Computed values

| compound | theory | h_I above the clean-surface top atomic plane [Å] | I displacement from the ideal lattice site [Å] | nearest I–Si separation [Å] | I Bader charge [e] | maximum host-atom displacement [Å] |
|---|---|---|---|---|---|---|
| I in place of one Co atom 3.8 Å below the Co/Si-terminated CoSi2(110) surface | rev-vdW-DF2 | -3.52 | 0.27 | 2.72 | -0.51 | 0.75 |